Calculated properties

am-InGaZnO$_4$, O atom (bonded to 1 In, 1 Ga and 2 Zn; 3.26 Å from the defect) at an O vacancy holding one H (charge +1; as H on metal; the missing O was bonded to 1 In, 1 Ga and 1 Zn; nearest metals Ga at 2.0 Å, In at 2.3 Å, Zn at 2.5 Å, Ga at 2.8 Å and Ga at 3.2 Å)
functional: DFT (r2SCAN)
remark: not checked against measurements; a learned potential made the glass; without the cell's charged background, about 0.2 eV higher per unit of positive charge; with the core hole its sign may differ
O 1s XPS binding energy shift (initial-state approximation) referenced to the mean of all O sites in the defect-free film: 0.10 eV
initial-state contribution to the O 1s binding energy shift, referenced to the same atom with no defect present: 0.15 eV

α-cristobalite SiO2(101) with 4.9 NH2 per nm², surface Si atom (bonded to 3 O and N; 1.5 Å below the surface's top heavy atom; one of 4 alike)
functional: PBEsol ΔSCF on r2SCAN+rVV10 geometries
remark: its lab check passed, but had no case like this; one of several forms of this termination; the surface is metastable, as it has a lower form
Si 2p3/2 photoelectron peak position on a vacuum-referenced binding-energy scale calibrated with one experimental line: 106.64 eV
Si 2p3/2 CLS relative to the substrate component: -0.16 eV

am-Ga$_2$O$_3$, Ga atom (with a share of the trapped electrons; neighbours O at 1.86, 1.94, 1.94 and 2.12 Å; nearest metal Ga at 2.54 Å; 1.7 Å from the defect) at an O vacancy (charge 0; the missing O was bonded to 3 Ga; nearest metals Ga at 1.5 Å, Ga at 1.7 Å, Ga at 2.0 Å, Ga at 2.8 Å and Ga at 3.1 Å)
functional: DFT (r2SCAN)
remark: a learned potential made the glass
Δn$_s$ in the atomic sphere relative to the same atom without the defect: 0.06

ordered Hf$_{0.5}$Zr$_{0.5}$O$_2$ in Pc, interstitial H atom paired with a Hf vacancy defect, polar orthorhombic phase, Hf and Zr in alternate (001) planes, charge -1, atom: O with 1 O at 1.48 Å, 1 Hf at 2.13 Å and 2 Zr at 2.26 to 2.76 Å, 2.1 Å from the defect
functional: DFT (r2SCAN)
QTAIM atomic charge of O in the ground state: -0.77 e
change in O Bader charge relative to the perfect crystal: 0.55 e

a-HfO$_2$ with an OH site density of 6.7 sites/nm², reaction O-H* + PCl3 → O-PCl2* + HCl, 1.19 nm² slab cell, gas phase at 10 Pa
functional: transition-state theory on rev-vdW-DF2//r2SCAN+rVV10
remark: this method missed its lab check on sticking probabilities; one patch of a glass that a learned potential made; other bonds change too; with estimated vibrations
log k (base 10, k in s⁻¹) for the surface reaction from the adsorbed state at 250 °C: 6.9

lone Pb atom on a substrate-free pristine 1T-ZrS$_2$ single layer, at the transition state for crossing the sheet
functional: r2SCAN+rVV10
atom-to-midplane distance of the sheet: 1.33 Å
Bader charge on the Pb atom: 0.43 e
local magnetic moment on the Pb atom from Hirshfeld partitioning: 0.00 μ_B
M$_{tot}$: 0 μ_B
distance of closest approach between Pb and S atoms: 2.58 Å
distance of closest approach between Pb and Zr atoms: 2.87 Å

the 180° domain wall on (10-10) in wurtzite MgTe, the zigzag inversion boundary IDB*, at -3% biaxial strain across the polar axis
functional: HSE06 on r2SCAN+rVV10 geometries
remark: not checked against measurements
domain wall energy per unit area: 80.4 mJ/m²
domain-wall migration barrier per unit area: 198.6 mJ/m²

fluorine-passivated Si(100)-2×1 surface with a single F on every dimer atom, C atom (in CH3; bonded to 3 H, and to Si of the surface) of reacted AlMe2Cl (split into CH3AlClF (with F from the slab, on F) and CH3 (on Si)), areal coverage of 0.85 per square nanometer
functional: r2SCAN ΔSCF on r2SCAN+rVV10 geometries
remark: not checked against measurements; other products may be lower
ΔE$_B$(C 1s) relative to gaseous Me2AlCl (reference C bound to 3 H and Al): 0.05 eV
initial-state part of the C 1s shift (relative to C bonded to 3 H and Al in gaseous AlMe2Cl): 1.94 eV
final-state (screening) part of the C 1s shift (relative to C bonded to 3 H and Al in gaseous AlMe2Cl): -1.89 eV